- (114) Pd4Sr2P3 surface (I-4m2, No. 119): DFT-r2SCAN WF 3.73 eV